ωB97X-D3(BJ) gives the product complex of the gas-phase ligand exchange Ti(N(CH3)2)2Cl2 + Si2H6 → TiH(N(CH3)2)Cl2 + CH3N(CH3)SiH2SiH3 (singlet) a r(Ti–N) of the scissile bond of 2.33 Å, a Mayer bond index of the Ti-N bond that the reaction cleaves of 0.32, a r(Si–H) of the scissile bond of 2.99 Å, a Mayer bond index of the Si-H bond that the reaction cleaves of 0.00, a Ti–H distance (bond formed in the reaction) of 1.68 Å and a Mayer bond order of the Ti–H bond formed in the reaction of 0.87.

HISS predicts that an O vacancy near the interface of amorphous Al2O3 on SnO(001) (2.6 Å into the amorphous Al2O3 from interface 2, at a site bonded to 3 Al) (remark: one site in one model; a lower structure may be missing; the same calculation in HSE06 missed its lab check) has an effective correlation energy U for defect charge q = +1 of -0.68 eV.

PBEsol ΔSCF on r2SCAN geometries predicts that a Hf atom (bonded to 5 O at 1.94 to 2.25 Å and 1 H at 2.21 Å; bonded to the added H; 3.0 Å into the monoclinic HfO2(010) from the electrode's outer plane) at H on O's site (2.0 Å into the monoclinic HfO2(010) from the electrode's outer plane) in a stack of monoclinic HfO2(010) between TiN(001) electrodes with 3.7 more O per nm² (remark: atoms' shifts narrowly missed their lab check; one small model of the interface; the shift's zero is unsure by a few tenths of an eV; the frozen core made Hf's shifts 21% too large in test molecules) has a Hf 4f CLS vs. the average BE 3–5.5 Å from the metal in defect-free m-HfO2(010) of -0.15 eV, a Hf 4f initial-state BE shift relative to the average for atoms between 3 and 5.5 Å from the metal in pristine monoclinic HfO2(010) of 0.08 eV and a core-hole screening contribution to the Hf 4f BE shift, referenced to the average over sites 3–5.5 Å from the metal in defect-free m-HfO2(010) of -0.23 eV.

r2SCAN+rVV10 predicts that 2D Sn2SeTe (SnS prototype), top Sn+Se, bottom Sn+Te (uniform polarization reversal at fixed lattice, s is the path length over all atoms) (remark: not checked against measurements) has a polar displacement of the metal atoms along the armchair direction at s = 0.1 Å of 0.31 Å, a polar displacement of the metal atoms along the armchair direction at s = 0.2 Å of 0.25 Å, a polar displacement of the metal atoms along the armchair direction at s = 0.32 Å of 0.17 Å, a polar displacement of the metal atoms along the armchair direction at s = 0.42 Å of 0.09 Å and a polar displacement of the metal atoms along the armchair direction at s = 0.52 Å of 0.00 Å.

PBE0-D3(BJ)//ωB97X-D3(BJ) gives the gas-phase dissociative ionization e⁻ + Pt(OH)(dmap) → Pt(dmap)⁺ + OH + 2 e⁻ (dmap: 1-dimethylamino-2-propoxo) (remark: not checked against measurements) a thermochemical threshold at 0 K of 10.23 eV.

r2SCAN ΔSCF on r2SCAN+rVV10 geometries gives a C atom (in a molecule with no bond to the surface; bonded to 2 H, C and P) of intact adsorbed BuPO3H2 on hydroxyl-covered (0001) face of alpha-Al2O3 bearing 15.3 bridged OH groups per square nanometre (coverage 0.73 per nm²) (remark: its lab check passed, but had no case like this) a BE(C 1s) relative to E_vac of the surface prior to adsorption (single-line experimental calibration) of 289.55 eV.

HSE06 on r2SCAN geometries gives a Zn atom (bonded to 4 O; 3.73 Å from the defect) at interstitial H (charge -1; as a hydroxyl; nearest metals Ga at 2.4 Å, Zn at 2.6 Å, Zn at 2.7 Å, Zn at 2.8 Å and Zn at 2.8 Å) in amorphous Ga-Zn oxide (Ga:Zn = 1:5) (remark: such values missed their lab check; a learned potential made the glass; metals trap two of the electrons, and in HSE06 such forms are almost never as stable as charge +1; includes a lasting rearrangement of the glass) a C_Q(⁶⁷Zn) of -16.0 MHz.

TASK on r2SCAN+rVV10 geometries gives Br-doped 2H-MoTe2 (P63/mmc) with 1% of Te sites substituted (2.6×10²⁰ cm⁻³) (bulk layered crystal, periodic array of neutral dopants, at the undoped r2SCAN+rVV10 lattice, site symmetry m, no spin-orbit coupling) (remark: not checked against measurements; another form is close in energy, and other methods may prefer it; other states lie between the host-like edges) a calculated dopant-induced band-gap change ΔEg between host-derived band edges of 0.002 eV.

PBEsol ΔSCF on r2SCAN+rVV10 geometries gives a surface Pt atom (bonded to H and 9 Pt; level with the adsorbate-free surface's top heavy atom; one of 5 alike) beside reacted AsH3 (split into As (on Pt) and 3 × H (on Pt)) on pristine platinum (111) substrate (coverage 0.94 per nm²) (remark: its lab check passed, but had no case like this; other products may be lower) a Pt 4f7/2 BE (vs. EF, one-point calibration to experiment) of 70.88 eV and a Pt 4f7/2 relative binding energy (substrate line set to zero) of -0.18 eV.

r2SCAN gives an O atom (bonded to 1 In, 1 Ga and 2 Zn; 3.81 Å from the defect) at an O vacancy (charge 0; the missing O was bonded to 1 Ga and 3 Zn; nearest metals Zn at 1.2 Å, Ga at 1.4 Å, Zn at 3.0 Å, Zn at 3.2 Å and Ga at 3.2 Å) in amorphous mixed oxide of indium, gallium and zinc in the atomic proportions 1:3:2 (remark: such values missed their lab check; a learned potential made the glass; includes a lasting rearrangement of the glass) an electric quadrupole coupling constant C_Q of the O-17 nucleus of -1.82 MHz and an EFG asymmetry parameter η of 0.66.

rev-vdW-DF2//r2SCAN+rVV10 predicts that CO on the bare Si(111) (2×2) adatom–rest-atom surface (coverage 0.65 per nm², reacted: its C on 2 Si, inserted into a surface bond, and in the surface 1 Si-Si bond opened) (remark: the same calculation in r2SCAN+rVV10 missed its lab check; other products may be lower) has an adsorption energy of the reacted state relative to the gas-phase molecule (negative if exothermic) of -0.66 eV.

r2SCAN+rVV10//rev-vdW-DF2 predicts that the reaction Ti(CH3)Cl3* → Ti(CH3)Cl2* + Cl* on Al-terminated Al3Ti(110) precovered with 17.1 H per nm² (1.4 nm² cell) (remark: the same calculation in rev-vdW-DF2 missed its lab check on clean surfaces' barriers; the search may have missed a lower arrangement of the layer; any barrier to entering the layer is left out) has an ETS − E(gas-phase reactant) of -0.91 eV.